Simulation summary

At the r²SCAN+U shifted to the HSE06 gap level, RbCrMo2O8 (P-3) shows an E_onset (direct absorption, α = 1/μm) of 4.47 eV, a computed offset of the absorption onset above the band gap of 0.32 eV, an E_onset (direct absorption, α = 10/μm) of 4.48 eV, an α_direct at λ = 589 nm of 0.00 per μm and an ideal solar cell efficiency for a 0.5 μm thick absorber with direct absorption only of 0.0 %.
At the r2SCAN level, MoPt12Ga3 intermetallic (P4/mmm) shows a computed electronic band gap Eg with SOC included of 0.00 eV.